DFT results

compound & symmetry & theory & result \\
\hline
monoclinic C$_{4}$H$_{12}$N$_{2}$O$_{10}$Se$_{2}$V$_{2}$ & P2$_{1}$/c, no. 14 & r2SCAN+rVV10 & modulus of the vanadium nuclear quadrupole coupling e²Qq/h 8.51 MHz; max. NQR freq. (V) 1.77 MHz; principal component of the electric field gradient at the selenium site -36.7 ×10²¹ V/m²; η of the EFG at Se 0.26 \\
AlOCl & Pmmn & r2SCAN+rVV10 & modulus of the oxygen nuclear quadrupole coupling e²Qq/h 1.09 MHz; max. NQR freq. (O) 0.293 MHz; principal component of the electric field gradient at the chlorine site -9.37 ×10²¹ V/m²; η of the EFG at Cl 0.18; modulus of the chlorine nuclear quadrupole coupling e²Qq/h 18.5 MHz; max. NQR freq. (Cl) 9.31 MHz \\
tetragonal Mg-Pd-Ga compound MgPd$_{2}$Ga$_{4}$ & P4$_{2}$/mnm, no. 136 & r²SCAN & modulus of the palladium nuclear quadrupole coupling e²Qq/h 43.1 MHz; max. NQR freq. (Pd) 12.9 MHz; principal component of the electric field gradient at the gallium site -9.24 ×10²¹ V/m²; η of the EFG at Ga 0.22; modulus of the gallium nuclear quadrupole coupling e²Qq/h 38.2 MHz; max. NQR freq. (Ga) 19.3 MHz \\
trigonal Ca-Mg-Au compound Ca$_{2}$MgAu$_{6}$ & P$\bar{3}$m1, no. 164 & r²SCAN & modulus of the magnesium nuclear quadrupole coupling e²Qq/h 6.96 MHz; max. NQR freq. (Mg) 2.09 MHz \\
LiGaH3 & P21/c & r²SCAN & modulus of the gallium nuclear quadrupole coupling e²Qq/h 25.7 MHz; max. NQR freq. (Ga) 14.7 MHz \\
YbPdAl2 & Cmcm & r²SCAN & modulus of the aluminum nuclear quadrupole coupling e²Qq/h 6.32 MHz; max. NQR freq. (Al) 1.84 MHz \\
monoclinic C$_{3}$H$_{3}$NOS$_{2}$ & P2$_{1}$/c, no. 14 & r2SCAN+rVV10 & modulus of the nitrogen nuclear quadrupole coupling e²Qq/h 2.54 MHz; max. NQR freq. (N) 2.24 MHz \\
hexagonal yttrium chromium aluminum germanide (Y$_{3}$CrAl$_{3}$Ge$_{2}$) & P$\bar{6}$2m, no. 189 & r²SCAN & modulus of the germanium nuclear quadrupole coupling e²Qq/h 38.1 MHz; max. NQR freq. (Ge) 6.34 MHz \\